First-principles data

Compound & Symmetry & System & Functional & Result \\
\hline
Li4ZnN2 & R-3m & - & DFT (PBEsol) & m_h* (harmonic average over directions) 1.190 m0; shear modulus (VRH average) 47.02 GPa; Hill-averaged Young's modulus 115.1 GPa; C11 128.0 GPa; C12 25.10 GPa \\
Hf3RuPd2 & P4/mmm, No. 123 & (110) facet, 4.5 Å film & DFT (PBEsol) & electronic DOS in a window of about ±0.2 eV centered on the Fermi energy 0.779 states/eV per atom \\
Cs2AlH4F & P4/mmm, No. 123 & - & hybrid DFT (HSE06) & transverse elastic wave velocity in the polycrystal 2.044 km/s; Θ_D (elastic) 245.2 K \\
LaH2I & P-3m1, No. 164 & nanosheet, 2 layers & PBEsol+D3 & valence band maximum below the vacuum level 5.7 eV \\